DFT results

Within DFT (r2SCAN), rock-salt TiN in Fm-3m is found to have a near-Fermi-level density of states (DOS, window half-width ≈ 0.2 eV) of 0.383 states/eV per atom and a mean magnitude of the group velocity on the Fermi surface of 7.680 10⁵ m/s.
Within optB86b-vdW, Ni2GeSi in Pmc21 (remark: doubtful: it includes the strain energy of another functional's geometry) is found to have a formation energy of -0.39 eV atom⁻¹.
Within DFT (PBE), neutral aluminum on the gallium site in Li2GaAlTe4 in #82 (periodic cell with 32 atoms) is found to have a theoretical largest eigenvalue gap in the neighborhood of the Fermi level of 1.785 eV and a theoretical gap between the highest occupied and lowest unoccupied levels of 1.785 eV.
Within DFT (PBE), a neutral Cu vacancy in YCu4Al8 in Immm (26-atom cell, from the pure elements) (remark: doubtful: it includes the strain energy of another functional's geometry) is found to have an E_f of 0.81 eV.
wolframite-type scandium niobate was studied in MACE-MPA-0 (machine-learned potential), where its cell volume per atom equals 12.1 Å³/atom.
Within WC, an indium-for-silicon substitution (10-fold site) in TiTaGe2Si2 in #5 (doped with 25% indium) is found to have a near-Fermi-level density of states (DOS, window half-width ≈ 0.4 eV) of 0.303 states/eV per atom.
A lead-for-indium substitution in InSi2TaO8 in #119 (1 out of 4) was studied in DFT (PBE), where its a-axis length equals 6.641 Å, its lattice parameter c equals 6.022 Å, its average bond length at the dopant site (8 nearest neighbors) equals 2.350 Å and its relative change in volume per atom equals 1.728 %.
ZnHgB4C2Si2 in #6 was studied in DFT (PBEsol), where its formation energy equals 0.43 eV atom⁻¹.
Within DFT (PBEsol), a tin-for-silicon substitution in nickel(II) orthosilicate spinel (1 out of 4) is found to have a net magnetic moment of the simulation cell (spin only) of 16 μ_B and a maximum site-projected spin moment of 1.547 μ_B.
Within DFT (PBEsol), ordered In0.4Ga0.6As in #8 is found to have an a-axis length of 7.141 Å, a b-axis lattice constant of 4.125 Å and a lattice parameter c of 17.06 Å.
Within DFT (PBEsol), the Ni2TlS2(101) surface in #139 (3.6 Å thick layer) is found to have a surface energy γ of 0.46 J/m2.
MgHfAs2 in #122 was studied in SevenNet-l3i5 (machine-learned potential), where its cell volume per atom equals 28.1 Å³/atom.
Within DFT (PBE), a neutral S vacancy in galena (PbS) in Fm-3m (32-atom cell) is found to have an average outward displacement of the defect's nearest neighbors of -0.056 Å and a max. displacement of host atoms of 0.056 Å.
Within PET-OMat-S+D3(BJ) (machine-learned potential), In2GaAl3P6 in #8 is found to have a cell volume per atom of 21.9 Å³/atom.
Within DFT (r2SCAN), a neutral Cu interstitial in SrCeO3 in P3m1 (under -1.5% of biaxial strain in the (0001) plane (on the ordered crystal's own axes), 45-atom cell) is found to have a net magnetic moment of the simulation cell (spin only) of 1 μ_B and a maximum site-projected spin moment of 0.192 μ_B.
Within PET-OMAD-S (machine-learned potential), PdAuSn8 in C222 (remark: without LO-TO splitting) is found to have a highest-frequency Γ mode without LO–TO splitting of 157 cm⁻¹.